DFT results

[r2SCAN+rVV10] C18H48GeSi4 (R3): average QTAIM atomic volume of Ge = 14.7 Å³, average QTAIM atomic volume of Si = 12.0 Å³, average QTAIM atomic volume of C = 11.8 Å³, average QTAIM atomic volume of H = 7.2 Å³
[r2SCAN+U] CdCrPuO₆ (cadmium chromium plutonium oxide) (P3̄1c): average QTAIM atomic volume of Cd = 14.4 Å³, average QTAIM atomic volume of Cr = 7.5 Å³, average QTAIM atomic volume of Pu = 13.3 Å³, average QTAIM atomic volume of O = 13.1 Å³
[r2SCAN+rVV10] La₆SiP₂Se₃ (C2/m): average QTAIM atomic volume of La = 23.1 Å³, average QTAIM atomic volume of Si = 35.0 Å³, average QTAIM atomic volume of P = 32.7 Å³, average QTAIM atomic volume of Se = 34.0 Å³
[r2SCAN] Mn₂NiSb₆ (manganese nickel antimonide) (P3̄1m): average QTAIM atomic volume of Mn = 13.7 Å³, average QTAIM atomic volume of Ni = 15.2 Å³, average QTAIM atomic volume of Sb = 27.9 Å³
[r2SCAN] Y₆P₅F (C2/m): average QTAIM atomic volume of Y = 15.6 Å³, average QTAIM atomic volume of P = 30.7 Å³, average QTAIM atomic volume of F = 17.2 Å³
[r2SCAN] Mn₄Pt₁₅Zn intermetallic (P4/mmm): average QTAIM atomic volume of Mn = 9.5 Å³, average QTAIM atomic volume of Pt = 16.7 Å³, average QTAIM atomic volume of Zn = 9.8 Å³
[r2SCAN] ScNi₃ intermetallic (P6₃/mmc): average QTAIM atomic volume of Sc = 9.6 Å³, average QTAIM atomic volume of Ni = 13.6 Å³
[r2SCAN] Ca₃Cu₂Al₃ intermetallic (Pnma): average QTAIM atomic volume of Ca = 15.1 Å³, average QTAIM atomic volume of Cu = 28.1 Å³, average QTAIM atomic volume of Al = 25.0 Å³
[r2SCAN] YRuP (yttrium ruthenium phosphide) (P6̄2m): average QTAIM atomic volume of Y = 13.5 Å³, average QTAIM atomic volume of Ru = 18.5 Å³, average QTAIM atomic volume of P = 18.9 Å³
[r2SCAN+rVV10] TeS₂O₈ (C2/m): average QTAIM atomic volume of Te = 15.2 Å³, average QTAIM atomic volume of S = 3.6 Å³, average QTAIM atomic volume of O = 15.2 Å³
[r2SCAN+rVV10] NaTlPb₂Br₆ (sodium thallium lead bromide) (R3): average QTAIM atomic volume of Na = 10.0 Å³, average QTAIM atomic volume of Tl = 33.3 Å³, average QTAIM atomic volume of Pb = 25.6 Å³, average QTAIM atomic volume of Br = 41.9 Å³
[r2SCAN+rVV10] EuRe2O8 (P-3m1): average QTAIM atomic volume of Eu = 18.4 Å³, average QTAIM atomic volume of Re = 11.4 Å³, average QTAIM atomic volume of O = 16.7 Å³
[r2SCAN] SrLa₂Mg intermetallic (Immm): average QTAIM atomic volume of Sr = 25.2 Å³, average QTAIM atomic volume of La = 43.1 Å³, average QTAIM atomic volume of Mg = 38.5 Å³
[r2SCAN] ScZrAg6 (C2/m): average QTAIM atomic volume of Sc = 11.4 Å³, average QTAIM atomic volume of Zr = 14.8 Å³, average QTAIM atomic volume of Ag = 20.0 Å³
[r2SCAN] ZrCuSi (zirconium copper silicide) (P4/nmm): average QTAIM atomic volume of Zr = 15.1 Å³, average QTAIM atomic volume of Cu = 12.7 Å³, average QTAIM atomic volume of Si = 18.9 Å³
[r2SCAN] Ba₂PbCeO₆ (barium lead cerium oxide) (R3̄): average QTAIM atomic volume of Ba = 23.9 Å³, average QTAIM atomic volume of Pb = 13.5 Å³, average QTAIM atomic volume of Ce = 15.1 Å³, average QTAIM atomic volume of O = 14.7 Å³
[r2SCAN+rVV10] Ag₂BiGeTe₄ (I4̄2m): average QTAIM atomic volume of Ag = 25.3 Å³, average QTAIM atomic volume of Bi = 35.5 Å³, average QTAIM atomic volume of Ge = 21.6 Å³, average QTAIM atomic volume of Te = 39.7 Å³
[r2SCAN] MnPd₃Zn₂ intermetallic (Cmmm): average QTAIM atomic volume of Mn = 11.2 Å³, average QTAIM atomic volume of Pd = 17.1 Å³, average QTAIM atomic volume of Zn = 11.4 Å³
[r2SCAN+rVV10] Rb₅Pb₃Br₁₂ (rubidium lead bromide) (P6̄2m): average QTAIM atomic volume of Rb = 27.8 Å³, average QTAIM atomic volume of Pb = 24.7 Å³, average QTAIM atomic volume of Br = 41.5 Å³
[r2SCAN] MgRhPdGe (magnesium rhodium palladium germanide) (F4̄3m): average QTAIM atomic volume of Mg = 5.0 Å³, average QTAIM atomic volume of Rh = 19.5 Å³, average QTAIM atomic volume of Pd = 18.5 Å³, average QTAIM atomic volume of Ge = 14.9 Å³
[r2SCAN+rVV10] C₄H₁₂Si (Pnma): average QTAIM atomic volume of Si = 4.5 Å³, average QTAIM atomic volume of C = 14.6 Å³, average QTAIM atomic volume of H = 7.4 Å³
[r2SCAN+rVV10] C10H12N2O4S (P-1): average QTAIM atomic volume of C = 8.3 Å³, average QTAIM atomic volume of H = 5.6 Å³, average QTAIM atomic volume of O = 14.8 Å³, average QTAIM atomic volume of N = 16.1 Å³, average QTAIM atomic volume of S = 24.3 Å³
[r2SCAN] NbFeAl₂ intermetallic (P4/mmm): average QTAIM atomic volume of Nb = 18.5 Å³, average QTAIM atomic volume of Fe = 20.0 Å³, average QTAIM atomic volume of Al = 9.3 Å³
[r2SCAN] Sr5InAl8 (R-3m): average QTAIM atomic volume of Sr = 21.0 Å³, average QTAIM atomic volume of In = 31.3 Å³, average QTAIM atomic volume of Al = 28.0 Å³
[r2SCAN] Zr3Ir2Si3 (Cmcm): average QTAIM atomic volume of Zr = 14.4 Å³, average QTAIM atomic volume of Ir = 22.1 Å³, average QTAIM atomic volume of Si = 15.2 Å³
[r2SCAN] Mg₃ZrNi₄ intermetallic (P4/mmm): average QTAIM atomic volume of Mg = 5.6 Å³, average QTAIM atomic volume of Zr = 13.5 Å³, average QTAIM atomic volume of Ni = 21.8 Å³
[r2SCAN+U] MnSc₂O₄ (manganese scandium oxide) (Fd3̄m): average QTAIM atomic volume of Mn = 12.6 Å³, average QTAIM atomic volume of Sc = 8.3 Å³, average QTAIM atomic volume of O = 14.3 Å³
[r2SCAN] Co₃(C₄O₄)₂(OH)₂ (C2/m): average QTAIM atomic volume of Co = 9.1 Å³, average QTAIM atomic volume of H = 3.4 Å³, average QTAIM atomic volume of C = 8.1 Å³, average QTAIM atomic volume of O = 15.0 Å³
[r2SCAN] Co₄ZnGe₆ (cobalt zinc germanide) (I4̄2m): average QTAIM atomic volume of Co = 12.2 Å³, average QTAIM atomic volume of Zn = 13.7 Å³, average QTAIM atomic volume of Ge = 16.0 Å³
[r2SCAN+U] Na2CrCl4 (P21/c): average QTAIM atomic volume of Na = 9.6 Å³, average QTAIM atomic volume of Cr = 12.1 Å³, average QTAIM atomic volume of Cl = 31.1 Å³
[r2SCAN+rVV10] C4H10Al3FNO13P3 (P-1): average QTAIM atomic volume of N = 10.9 Å³, average QTAIM atomic volume of H = 5.7 Å³, average QTAIM atomic volume of Al = 3.4 Å³, average QTAIM atomic volume of C = 7.9 Å³, average QTAIM atomic volume of P = 2.7 Å³, average QTAIM atomic volume of O = 17.1 Å³
[r2SCAN+U] LaCrF₆ (lanthanum chromium fluoride) (R3̄m): average QTAIM atomic volume of La = 17.5 Å³, average QTAIM atomic volume of Cr = 7.4 Å³, average QTAIM atomic volume of F = 12.1 Å³